Calculated properties

Calculations on RbLiSnF6 [P312] with SOGGA (remark: doubtful: it includes the strain energy of another functional's geometry) yield a ΔE_f of -2.73 eV/atom.
With r2SCAN+D3(BJ), we obtain for MgAu2F8 [C2/m] a ΔE_f of -1.89 eV/atom.
Calculations on ordered Rb0.5K0.5BiO2 [C2] with r2SCAN yield a ΔE_f of -1.47 eV/atom.
With MACE-MPA-0 (machine-learned potential), we obtain for LiBiZr2O6 [R3] a ΔE_f of -2.72 eV/atom.
Calculations on Nb5Mo4Fe [P4/mmm] with HSE06 (remark: doubtful: it includes the strain energy of another functional's geometry) yield a ΔE_f of -0.06 eV/atom.
Calculations on La6AgAu3 [Amm2] with PBEsol yield a ΔE_f of -0.49 eV/atom.
With r2SCAN, we obtain for Sc3VO6 [R3] a ΔE_f of -3.52 eV/atom.
Calculations on Au6CuAl2 [Fmmm] with BEEF-vdW (remark: doubtful: it includes the strain energy of another functional's geometry) yield a ΔE_f of -0.18 eV/atom.
Calculations on Ti3VO6 [R3] with PBEsol yield a ΔE_f of -2.88 eV/atom.
With optB86b-vdW, we obtain for Co7Ga3 [C2/m] (remark: doubtful: it includes the strain energy of another functional's geometry) a ΔE_f of -0.13 eV/atom.
With vdW-DF3-opt2, we obtain for Zr4TiIn3 [I4/mmm] (remark: doubtful: it includes the strain energy of another functional's geometry) a ΔE_f of -0.27 eV/atom.
Calculations on Cd5S4Se [R-3m] with r2SCAN yield a ΔE_f of -0.72 eV/atom.
With AM05, we obtain for MnFePd4Al8 [P2/m] (remark: doubtful: it includes the strain energy of another functional's geometry) a ΔE_f of -0.58 eV/atom.
Calculations on ZrTe3 [P21/m] with LDA yield a ΔE_f of -0.73 eV/atom.
With r2SCAN, we obtain for Au5Ga2SnPb [Cm] a ΔE_f of -0.14 eV/atom.
With PBEsol, we obtain for MgZr2N [R3m] a ΔE_f of -0.97 eV/atom.